Calculated properties

According to r2SCAN+D3(BJ), Ti4ZrSe10 [P-3m1] has a D<sub>calc</sub> of 5.268 g/cm³, a nearest-neighbor distance averaged over all atoms of 2.578 Å, a lattice constant a of 3.593 Å, a cell length c of 30.23 Å and an average distance from the Zr site to its 6 nearest neighbors of 2.653 Å.
According to r2SCAN, Sn<sub>3</sub>C<sub>6</sub>Si<sub>5</sub> [R3m, rhombohedral] has a D<sub>calc</sub> of 4.539 g/cm³, a nearest-neighbor distance averaged over all atoms of 1.961 Å, a lattice constant a of 3.262 Å, a cell length c of 67.72 Å and an average distance from the C site to its 4 nearest neighbors of 1.970 Å.
According to r2SCAN, InLaS<sub>2</sub> [R-3m, rhombohedral] has a D<sub>calc</sub> of 4.547 g/cm³, a nearest-neighbor distance averaged over all atoms of 2.994 Å, a lattice constant a of 4.251 Å, a cell length c of 22.25 Å and an average distance from the La site to its 6 nearest neighbors of 2.901 Å.
At the PBEsol level, Mn<sub>2</sub>Li<sub>2</sub>NiO<sub>6</sub> [R3, rhombohedral] shows a D<sub>calc</sub> of 4.547 g/cm³, a nearest-neighbor distance averaged over all atoms of 1.934 Å, a lattice constant a of 4.883 Å, a cell length c of 14.77 Å and an average distance from the Li site to its 11 nearest neighbors of 2.402 Å.
According to r2SCAN, IrV<sub>5</sub>Si<sub>2</sub> [P-4m2, tetragonal] has a D<sub>calc</sub> of 8.172 g/cm³, a nearest-neighbor distance averaged over all atoms of 2.393 Å, a lattice constant a of 4.636 Å, a cell length c of 4.756 Å and an average distance from the Ir site to its 14 nearest neighbors of 2.724 Å.
According to PBEsol, ErSb2O4Cl [P4/mmm] has a D<sub>calc</sub> of 7.018 g/cm³, a nearest-neighbor distance averaged over all atoms of 2.309 Å, a lattice constant a of 3.742 Å, a cell length c of 8.622 Å and an average distance from the Er site to its 8 nearest neighbors of 2.332 Å.
According to r2SCAN, Y<sub>4</sub>PAsSb<sub>2</sub> [P2/m, monoclinic] has a D<sub>calc</sub> of 5.479 g/cm³, a nearest-neighbor distance averaged over all atoms of 2.944 Å, a lattice constant a of 7.288 Å, a cell parameter along the b axis of 4.206 Å, a cell length c of 7.382 Å and a conventional-cell β of 109.2 °.
According to r2SCAN, Ni4Ag5Cu [P4/mmm] has a D<sub>calc</sub> of 10.01 g/cm³, a nearest-neighbor distance averaged over all atoms of 2.679 Å, a lattice constant a of 2.732 Å, a cell length c of 18.62 Å and an average distance from the Ag site to its 12 nearest neighbors of 2.699 Å.
At the r2SCAN level, PbMgF4 [Cmcm] shows a D<sub>calc</sub> of 6.342 g/cm³, a nearest-neighbor distance averaged over all atoms of 2.052 Å, a lattice constant a of 4.042 Å, a cell length c of 5.561 Å and an average distance from the Pb site to its 8 nearest neighbors of 2.615 Å.
At the r2SCAN level, BePbSn2As4 [I-4] shows a D<sub>calc</sub> of 5.696 g/cm³, a nearest-neighbor distance averaged over all atoms of 2.463 Å, a lattice constant a of 6.045 Å, a cell length c of 12.02 Å and an average distance from the Pb site to its 4 nearest neighbors of 2.859 Å.
At the r2SCAN level, Ru5Al6 [Immm] shows a D<sub>calc</sub> of 7.071 g/cm³, a nearest-neighbor distance averaged over all atoms of 2.546 Å, a lattice constant a of 4.177 Å, a cell parameter along the b axis of 6.016 Å, a cell length c of 12.47 Å and a Ru-site bond distance averaged over the first neighbor shell of 2.724 Å.
At the r2SCAN level, BeSnPSb [Cc] shows a D<sub>calc</sub> of 4.921 g/cm³, a nearest-neighbor distance averaged over all atoms of 2.351 Å, a lattice constant a of 8.137 Å, a cell parameter along the b axis of 8.130 Å, a cell length c of 6.983 Å and a conventional-cell β of 125.0 °.
At the r2SCAN level, CoHf<sub>6</sub>S<sub>2</sub> [P-62m, hexagonal] shows a D<sub>calc</sub> of 12.52 g/cm³, a nearest-neighbor distance averaged over all atoms of 2.661 Å, a lattice constant a of 7.253 Å, a cell length c of 3.476 Å and an average distance from the S site to its 9 nearest neighbors of 2.785 Å.
According to PBEsol, Fe2YO [Imma] has a D<sub>calc</sub> of 6.504 g/cm³, a nearest-neighbor distance averaged over all atoms of 1.991 Å, a lattice constant a of 4.872 Å, a cell length c of 6.546 Å and an average distance from the Y site to its 20 nearest neighbors of 3.214 Å.
According to r2SCAN, Nb2GaSi [P63/mmc] has a D<sub>calc</sub> of 6.686 g/cm³, a nearest-neighbor distance averaged over all atoms of 2.553 Å, a lattice constant a of 3.542 Å and an average distance from the Nb site to its 6 nearest neighbors of 2.614 Å.
According to r2SCAN, TaW4Cr4 [I4/mmm] has a D<sub>calc</sub> of 14.60 g/cm³, a nearest-neighbor distance averaged over all atoms of 2.599 Å, a lattice constant a of 9.151 Å, a cell length c of 3.054 Å and an average distance from the Cr site to its 8 nearest neighbors of 2.617 Å.